We ran ωB97M-V/SMD//B3LYP-D4 on the oxidation of the Si–Si bond in the silicon cluster model SiH$_2$(OH)-SiF$_3$ by HO$_2$⁻ in aqueous solution (stepwise oxidation mechanism, 3 additional explicit waters, etchant concentration 1 mol/L) (remark: this method missed its lab check; counts from a minimum that may not be reached) and found that its gas-phase electronic part of the Gibbs energy barrier at 25 °C is 111.6 kJ/mol, its continuum solvation part of the Gibbs energy barrier at 25 °C is -34.5 kJ/mol, its zero-point part of the Gibbs energy barrier at 25 °C is -14.0 kJ/mol and its thermal enthalpy part of the Gibbs energy barrier at 25 °C is -3.3 kJ/mol.
We ran ωB97M-V/SMD//B3LYP-D4 on the reaction of the SiGe model cluster SiH(GeH$_3$)$_2$-GeH$_3$ with OH⁻ and N(CH$_3$)$_4$⁺ in water that breaks the Si–Ge bond (explicit solvation by 3 extra waters, 1 molar etchant in preassociated form, associative channel) (remark: this method missed its lab check; ωB97M-V's barriers for Ge and SiGe are far above those from measured etch rates) and found that its gas-phase electronic part of the Gibbs energy barrier at 25 °C is -97.5 kJ/mol, its continuum solvation part of the Gibbs energy barrier at 25 °C is 76.7 kJ/mol, its zero-point part of the Gibbs energy barrier at 25 °C is 8.7 kJ/mol, its thermal enthalpy part of the Gibbs energy barrier at 25 °C is -0.9 kJ/mol and its entropic (-TΔS) part of the Gibbs energy barrier at 25 °C is 60.2 kJ/mol.
When the oxidation of the Ge–H bond in the germanium cluster model Ge(GeH$_3$)$_3$-H by ClO⁻ in water (oxidation by a one-step mechanism, 1 mol dm⁻³ etchant, 3 explicit water molecules added) is calculated with ωB97M-V/SMD//B3LYP-D4 (remark: this method missed its lab check; B3LYP-D4 and ωB97M-V disagree, so the saddle may be misplaced; only the oxidant's O transfer was searched, and its Cl transfer may be much faster; ωB97M-V's barriers for Ge and SiGe are far above those from measured etch rates), the gas-phase electronic part of the Gibbs energy barrier at 25 °C is 51.2 kJ/mol, the continuum solvation part of the Gibbs energy barrier at 25 °C is 14.3 kJ/mol, the zero-point part of the Gibbs energy barrier at 25 °C is -4.5 kJ/mol, the thermal enthalpy part of the Gibbs energy barrier at 25 °C is 4.4 kJ/mol and the entropic (-TΔS) part of the Gibbs energy barrier at 25 °C is 43.4 kJ/mol.
We ran ωB97M-V/SMD//B3LYP-D4 on aqueous acid attack by H3O⁺ on cluster-modeled AlP (AlCl2(H2O)-PH2) with hydrolytic Al-P bond rupture (3 additional explicit water molecules, 1 M etchant, hydrolysis) (remark: this method missed its lab check; the metal has fewer neighbors than in many solids, so may react far more easily than its film; the metal may hold too few waters; ωB97M-V's barriers on metals are below measured ones) and found that its gas-phase electronic part of the Gibbs energy barrier at 25 °C is -38.9 kJ/mol, its continuum solvation part of the Gibbs energy barrier at 25 °C is 24.1 kJ/mol, its zero-point part of the Gibbs energy barrier at 25 °C is 1.1 kJ/mol, its thermal enthalpy part of the Gibbs energy barrier at 25 °C is -5.2 kJ/mol and its entropic (-TΔS) part of the Gibbs energy barrier at 25 °C is 64.9 kJ/mol.
When the aqueous oxidation of the Si-Sb bond of SiH2(OH)-SbH2 (a cluster model of antimony-doped silicon) by HO2⁻ (stepwise oxidation mechanism, 3 additional explicit waters, etchant concentration 1 mol/L) is calculated with ωB97M-V/SMD//B3LYP-D4 (remark: this method missed its lab check), the gas-phase electronic part of the Gibbs energy barrier at 25 °C is 71.3 kJ/mol, the continuum solvation part of the Gibbs energy barrier at 25 °C is -22.3 kJ/mol, the zero-point part of the Gibbs energy barrier at 25 °C is -0.3 kJ/mol, the thermal enthalpy part of the Gibbs energy barrier at 25 °C is -1.9 kJ/mol and the entropic (-TΔS) part of the Gibbs energy barrier at 25 °C is 6.6 kJ/mol.
When W–O bond cleavage in WO$_2$(OH)-OWO$_2$OH (a cluster model of WO$_3$) by H$_2$PO$_4$⁻ in aqueous solution (3 extra explicit H2O, [etchant] = 1 M, incoming ligand coordinates to the metal first) is calculated with ωB97M-V/SMD//B3LYP-D4 (remark: this method missed its lab check; the metal has fewer neighbors than in many solids, so may react far more easily than its film; the metal may hold too few waters; ωB97M-V's barriers on metals are below measured ones; forms with a further bridge, which can be much lower, were left out), the gas-phase electronic part of the Gibbs energy barrier at 25 °C is 93.2 kJ/mol, the continuum solvation part of the Gibbs energy barrier at 25 °C is -49.4 kJ/mol, the zero-point part of the Gibbs energy barrier at 25 °C is -6.2 kJ/mol, the thermal enthalpy part of the Gibbs energy barrier at 25 °C is -0.2 kJ/mol and the entropic (-TΔS) part of the Gibbs energy barrier at 25 °C is -0.8 kJ/mol.
We ran ωB97M-V/SMD//B3LYP-D4 on the attack of HF$_2$⁻ on SiF$_3$-OZr(OH)$_3$ (a cluster representing zirconium silicate) that breaks the Si–O bond in water (3 additional explicit water molecules, 1 M etchant, associative mechanism) (remark: this method missed its lab check; the metal has fewer neighbors than in many solids, so may react far more easily than its film; the metal may hold too few waters; forms with a further bridge, which can be much lower, were left out) and found that its gas-phase electronic part of the Gibbs energy barrier at 25 °C is 7.0 kJ/mol, its continuum solvation part of the Gibbs energy barrier at 25 °C is 60.3 kJ/mol, its zero-point part of the Gibbs energy barrier at 25 °C is -7.5 kJ/mol, its thermal enthalpy part of the Gibbs energy barrier at 25 °C is 2.0 kJ/mol and its entropic (-TΔS) part of the Gibbs energy barrier at 25 °C is -6.1 kJ/mol.
When the aqueous cleavage of the Si-O bond of Si(C(CH3)3)(CH3)2-OSiH3 (a cluster model of a silylated oxide or low-k film) by HF2⁻ (3 extra explicit H2O, [etchant] = 1 M, direct route, no adduct) is calculated with ωB97M-V/SMD//B3LYP-D4 (remark: this method missed its lab check), the gas-phase electronic part of the Gibbs energy barrier at 25 °C is 3.9 kJ/mol, the continuum solvation part of the Gibbs energy barrier at 25 °C is 40.8 kJ/mol, the zero-point part of the Gibbs energy barrier at 25 °C is 4.4 kJ/mol, the thermal enthalpy part of the Gibbs energy barrier at 25 °C is 5.1 kJ/mol and the entropic (-TΔS) part of the Gibbs energy barrier at 25 °C is 42.8 kJ/mol.
When the reaction of the SiGe model cluster SiH$_2$(OH)-GeH$_3$ with HF$_2$⁻ and NH$_4$⁺ in water that breaks the Si–Ge bond (explicit solvation by 3 extra waters, 1 molar etchant in preassociated form, associative channel) is calculated with ωB97M-V/SMD//B3LYP-D4 (remark: this method missed its lab check; ωB97M-V's barriers for Ge and SiGe are far above those from measured etch rates), the gas-phase electronic part of the Gibbs energy barrier at 25 °C is 53.9 kJ/mol, the continuum solvation part of the Gibbs energy barrier at 25 °C is -47.9 kJ/mol, the zero-point part of the Gibbs energy barrier at 25 °C is 0.8 kJ/mol, the thermal enthalpy part of the Gibbs energy barrier at 25 °C is -1.0 kJ/mol and the entropic (-TΔS) part of the Gibbs energy barrier at 25 °C is 51.5 kJ/mol.
We ran ωB97M-V/SMD//B3LYP-D4 on the cleavage of the Mo–O bond by H$_3$PO$_4$ in water for the MoO$_2$(OH)-OMoO$_2$OH cluster model of MoO$_3$ (3 extra explicit H2O, [etchant] = 1 M, incoming ligand coordinates to the metal first) (remark: this method missed its lab check; the metal has fewer neighbors than in many solids, so may react far more easily than its film; the metal may hold too few waters; ωB97M-V's barriers on metals are below measured ones; forms with a further bridge, which can be much lower, were left out) and found that its gas-phase electronic part of the Gibbs energy barrier at 25 °C is 9.0 kJ/mol, its continuum solvation part of the Gibbs energy barrier at 25 °C is 38.0 kJ/mol, its zero-point part of the Gibbs energy barrier at 25 °C is -9.9 kJ/mol, its thermal enthalpy part of the Gibbs energy barrier at 25 °C is 0.3 kJ/mol and its entropic (-TΔS) part of the Gibbs energy barrier at 25 °C is -1.7 kJ/mol.